When a C atom (in C6H5CoO; bonded to O and Co, and to 3 Ru of the surface) of reacted CoCp(CO)2 (split into C6H5CoO (on Ru) and CO (on Ru)) on Ru(0001) (clean surface) (areal coverage of 0.99 per square nanometer) is calculated with RPBE ΔSCF on r2SCAN+rVV10 geometries (remark: its lab check passed, but had no case like this; other products may be lower), the binding energy of the C 1s photoemission line (zero at the Fermi level, calibrated using one measured line) is 285.21 eV.

When a C atom (in CH3; bonded to 3 H, and to Si of the surface) of reacted GaMe3 (split into C2H6Ga (on O) and CH3 (on Si)) on amorphous SiO2 with 4.1 Si-CH3 per nm² (coverage 0.69 per nm²) is calculated with PBEsol ΔSCF on r2SCAN+rVV10 geometries (remark: its lab check passed, but had no case like this; one small patch, and a learned potential made the glass; other products may be lower), the C 1s core ionization energy (relative to the vacuum level of the surface with no adsorbate, calibrated using one experimental peak) is 289.27 eV.

When a C atom (bonded to 2 H, C and Ru, and to 3 Mo of the surface) of intact adsorbed (2,4-dimethylpentadienyl)(ethylcyclopentadienyl)ruthenium on bare Mo(110) (coverage 0.89 per nm²) is calculated with RPBE ΔSCF on r2SCAN+rVV10 geometries (remark: its lab check passed, but had no case like this; partly dissociated, with a bond stretched by over 18%), the binding energy of the C 1s photoemission line (zero at the Fermi level, calibrated using one measured line) is 284.96 eV.

When a C atom (bonded to H, N and C; one of 2 alike) of intact adsorbed pyridine on OH-terminated amorphous Al$_{2}$O$_{3}$ (7.2 OH nm⁻²) (areal coverage of 0.90 per square nanometer) is calculated with PBEsol ΔSCF on r2SCAN+rVV10 geometries (remark: one small patch, and a learned potential made the glass; the surface is metastable, as it has a lower form; less sure, as electrons probably drifted into a level that the hole pulls down), the C 1s core ionization energy (relative to the vacuum level of the surface with no adsorbate, calibrated using one experimental peak) is 291.51 eV.